According to HSE06 hybrid DFT, a (100) film of TaW4Mo4 (about 10 Å thick (on the ordered crystal's own axes), with Ti for the outermost Mo) has a density of states within about 0.2 eV of the Fermi level of 0.652 states/eV per atom.
At the HISS level, the (100) face of Au3Ag2In [Pmmn] (9.6-Å-thick slab) shows a density of states within about 0.2 eV of the Fermi level of 0.258 states/eV per atom.
According to HISS+SOC, a film, in (010) orientation, of IrRh2In3 (~13 Å slab cut parallel to {110} of the cubic parent structure, with Ga occupying the outermost In sites) has a density of states within about 0.2 eV of the Fermi level of 0.320 states/eV per atom.
At the DFT (PBEsol) level, CaAuZn3 [I4mm] shows a density of states within about 0.2 eV of the Fermi level of 0.452 states/eV per atom.
According to BEEF-vdW, ScZr2Zn5 [I4/mmm] has a density of states within about 0.2 eV of the Fermi level of 0.507 states/eV per atom.
According to HSE06 hybrid DFT, the (10-10) face of ZrCrGe [P-62m] (5.8-Å-thick slab) has a density of states within about 0.2 eV of the Fermi level of 0.419 states/eV per atom, a spin polarisation near the Fermi level of -21.09 % and a largest spin moment on one atom of 3.632 μB.
At the HSE06 hybrid DFT level, the (101) face of IrO2 [P42/mnm] (12.9-Å-thick slab) shows a density of states within about 0.2 eV of the Fermi level of 0.344 states/eV per atom.
At the DFT-LDA level, Ti2VIr3 [P4/mmm] shows a density of states within about 0.2 eV of the Fermi level of 1.145 states/eV per atom.
According to mBEEF, the (100) surface of SrAgVTe3 [P21/m] (7.6 Å film) has a density of states within about 0.2 eV of the Fermi level of 0.402 states/eV per atom, a spin polarisation near the Fermi level of 95.57 % and a largest spin moment on one atom of 2.340 μB.
According to WC, VPdS2 [P-6m2] has a density of states within about 0.2 eV of the Fermi level of 0.623 states/eV per atom and a mean Fermi velocity of 2.909 10⁵ m/s.
At the r²SCAN+rVV10 level, TiNb4 [C2/m] shows a density of states within about 0.2 eV of the Fermi level of 1.367 states/eV per atom.
At the PBEsol+SOC level, the (110) face of PuIn [P4/mmm] (11.0-Å-thick slab) shows a density of states within about 0.2 eV of the Fermi level of 2.706 states/eV per atom.
At the r²SCAN+SOC level, the (110) surface of HfZrAg2 [P4mm] (9.7 Å film) shows a density of states within about 0.2 eV of the Fermi level of 0.665 states/eV per atom.
According to r²SCAN+SOC, the (110) face of rocksalt NpTe (10.8-Å-thick slab) (remark: doubtful) has a density of states within about 0.2 eV of the Fermi level of 0.831 states/eV per atom.
At the r²SCAN+SOC level, MgRuRhSi [F-43m] shows a density of states within about 0.2 eV of the Fermi level of 0.272 states/eV per atom and a mean Fermi velocity of 8.221 10⁵ m/s.
At the DFT (PBEsol) level, the (110) face of RuIr8 [I4/mmm] (11.5-Å-thick slab) shows a density of states within about 0.2 eV of the Fermi level of 0.980 states/eV per atom.
According to optB88-vdW, the (11-20) face of PdAg [P-6m2] (8.4-Å-thick slab) (remark: doubtful) has a density of states within about 0.2 eV of the Fermi level of 0.752 states/eV per atom.
According to HSE06 hybrid DFT, the (110) face of Ti6N5 [C2/m] (4.3-Å-thick slab) has a density of states within about 0.2 eV of the Fermi level of 0.581 states/eV per atom.
According to PBEsol+SOC, the (100) face of YbFe4Ge2 [P42/mnm] (7.1-Å-thick slab) (remark: 4f moments left out) has a density of states within about 0.2 eV of the Fermi level of 1.008 states/eV per atom, a largest spin moment on one atom of 2.102 μB and a largest orbital moment on one atom, in size of 0.069 μB.
According to optB86b-vdW, the (101) face of Hf4CuP [P4/mcc] (8.1-Å-thick slab) has a density of states within about 0.2 eV of the Fermi level of 0.945 states/eV per atom.
According to HSE06 hybrid DFT, the (100) face of Mg3Hf2TaN6 [C2/m] (13.3-Å-thick slab) has a density of states within about 0.2 eV of the Fermi level of 0.110 states/eV per atom.
At the rev-vdW-DF2 level, Hf3S2SeTe3 [R3] shows a density of states within about 0.2 eV of the Fermi level of 0.169 states/eV per atom.
At the r²SCAN+rVV10 level, the (110) face of WO2 [Fm-3m] (5.2-Å-thick slab) shows a density of states within about 0.2 eV of the Fermi level of 0.985 states/eV per atom.
At the HSE06 hybrid DFT level, the (001) face of NbRh [Pmma] (9.6-Å-thick slab) shows a density of states within about 0.2 eV of the Fermi level of 0.815 states/eV per atom.